DFT results

crystal & space group & system & method & remark & highest Γ-point phonon frequency [cm⁻¹] \\
\hline
SrPdH$_4$ & Immm & +4.5% shear strain between [001] and [100] & PET-OMAD-S (machine-learned potential) & without LO-TO splitting & 1920 \\